According to SevenNet-l3i5 (machine-learned potential), the (010) surface of Hf4CN in Cmmm (3.8 Å film) has a γ_surf of 1.42 J m⁻².
At the r2SCAN+D3(BJ)+SOC level, the (0 0 1) face of rock-salt LuS in Fm-3m, cubic (8.0 Å film) (remark: doubtful: it includes the strain energy of another functional's geometry) shows a γ_surf of 0.84 J m⁻².
As measured, ZnTe (F-43m) has a surface energy of 0.56 J/m² ((110) face, fracture energy, fracture experiments). At the DFT-PBEsol level, the (10-10) face of wurtzite ZnTe in P6_3mc, hexagonal (3.7 Å film) shows a γ_surf of 0.26 J m⁻².
At the DFT-PBEsol level, the (0 0 1) face of ordered Hf0.5Ti0.5O2 in P2_1, monoclinic (10.2 Å film) shows a γ_surf of 2.76 J m⁻².